Simulation summary

## clean (1̄11) face of m-HfO₂, reaction BCl3 → BCl2* + Cl* (dissociative adsorption), 1.31 nm² cell
r2SCAN+rVV10 results
saddle-point distance R(B···O) of the bond formed in the reaction: 1.35 Å
saddle-point distance R(Cl···Hf) of the bond formed in the reaction: 2.56 Å
saddle-point distance R(B···Cl) of the bond broken in the reaction: 2.43 Å